Formula	Symmetry	System	Functional	Result
monoclinic Ba2AlGe2	C2/m	(001)-oriented surface	r2SCAN meta-GGA	electron work function 1.7 eV
trigonal Ba8Ti3Nb4O24	P3m1	-	r2SCAN+rVV10	net magnetic moment μ 0.0 μB/atom
hexagonal LuGaO3	P63cm	-	HSE06 hybrid DFT	computed direct band gap 4.64 eV; computed energy gap including spin-orbit interaction 4.60 eV
ScSnO2	R-3m	-	r2SCAN meta-GGA	first-step weight loss due to O2 release 4.1 %
TiW7	P4/mmm	(100) surface	r2SCAN meta-GGA	γ_surf 3.4 J/m2
orthorhombic ThWSi2	Pnma	(010)-oriented surface	DFT-LDA	electron work function 3.9 eV
tetragonal ordered GaSb0.75As0.25	I-42m	-	r2SCAN with spin-orbit coupling	linear spin-splitting coefficient at the conduction band minimum (r2SCAN) 0.01 eV Å; Rashba character of the spin texture around the conduction band minimum in r²SCAN 0.00 %; valley splitting Δv of the valence band edge at the r²SCAN level 0.000 meV
orthorhombic thallium metavanadate (TlVO3)	Pbcm	-	r2SCAN meta-GGA	depth of the electron polaron state below the conduction band minimum 1.50 eV; electron self-trapping energy 0.59 eV
GdNi3AlB	P6/mmm	-	r2SCAN meta-GGA	formation energy -0.6 eV/atom
monoclinic BiTiO3Br	C2/m	-	the study of doping limits (r2SCAN+rVV10, against HSE06's band edges)	n-type doping limit below the conduction band minimum 0.48 eV; p-type doping limit above the VBM 0.80 eV
monoclinic Li2NiO3	C2/m	-	r2SCAN+U+rVV10	minimum energy separation to the next conduction band for states near the CBM 0.06 eV; electron effective mass in the lightest direction 1.17 m_e; m*e along the heaviest axis 3.62 m_e; magnitude of the exchange splitting of the conduction band edge 0.00 eV; energy of the next band above the CBM at the same k-point, relative to the CBM 0.42 eV; smallest energy separation to the next band among states near the valence band maximum 0.11 eV
cubic titanium disulfide	Fd-3m	-	r2SCANh	net magnetic moment μ 0.0 μB/atom
trigonal Fe6Ga2Al	P-3m1	(0001)-oriented surface, slab: large	r2SCAN meta-GGA	energy of oxygen adsorption with the regularized-restored SCAN (r²SCAN) functional -0.509 eV
normal spinel Mg2SnO4	Fd-3m	-	r2SCAN meta-GGA	lowest formation energy of an AB + BA antisite defect pair 1.59 eV
ZrNi5Zn7	Imm2	-	r2SCAN meta-GGA	B0 138 GPa
cubic Ir2BeGa	Fm-3m	-	r2SCAN meta-GGA	net magnetic moment μ 0.0 μB/atom
monoclinic PdTiTe2	P21/c	-	r2SCAN+rVV10	shear modulus G 15 GPa; Young's modulus 38 GPa
monoclinic Ca3AlN3	P21/c	-	TASK	computed energy difference ΔEg between the smallest direct and fundamental band gaps in TASK 0.06 eV
Co3Pd5	P4/mmm	-	r2SCAN meta-GGA	B0 180 GPa
rhombohedral Zr3O	R-3c	-	r2SCAN+rVV10	formation energy -1.6 eV/atom
tetragonal Tb2OsAl4Si2	I4/mmm	(001)-oriented surface	r2SCAN meta-GGA	electron work function 3.0 eV
tetragonal Hf2NiAl8	P4/mmm	-	r2SCAN meta-GGA	average vacancy-set energy 0.86 eV
tetragonal BeCN2	I-4m2	Na interstitial (Na_i)	the study of a defect (r2SCAN, against HSE06's band edges)	defect formation energy (DFE) with EF at the center of the band gap, under defect-favoring growth conditions 2.68 eV; interstitial formation energy at mid-gap (elemental reference) 1.33 eV
Hf2InN	P63/mmc	-	r2SCAN meta-GGA	formation energy -1.1 eV/atom
monoclinic Bi2MgO4	C2/m	(001)-oriented surface	r2SCAN+rVV10	semi-local DFT electron affinity (EA) 3.06 eV; semilocal IP 5.54 eV
tetragonal Ba5O4	I4/m	(101)-oriented surface	r2SCAN meta-GGA	electron work function 2.5 eV
monoclinic KAg3Te2	C2/m	-	r2SCAN+rVV10	mass density 6.30 g/cm^3; E_hull (compound itself excluded from the hull) -3 meV per atom; cohesive energy 2.99 eV/atom
1T-PdSe2	P-3m1	(0001) surface, slab: large	r2SCAN meta-GGA	energy of oxygen adsorption with the regularized-restored SCAN (r²SCAN) functional 2.308 eV
tetragonal SrTi2Bi2O	P4/mmm	-	r2SCAN meta-GGA	mass density 7.37 g/cm^3; E_hull (compound itself excluded from the hull) 22 meV per atom; cohesive energy 4.45 eV/atom; total DOS at the Fermi energy 0.19 per eV per atom
tetragonal HgTl2	I4/mmm	-	r2SCAN+rVV10	shear modulus G 2 GPa; Young's modulus 7 GPa
monoclinic Ta2Se3	P21/m	(10-1)-oriented surface	r2SCAN+rVV10	electron work function 4.6 eV
orthorhombic DyNiGa2	Cmcm	(170)-oriented surface, nonmagnetic calculation	r2SCAN meta-GGA	electron work function 3.3 eV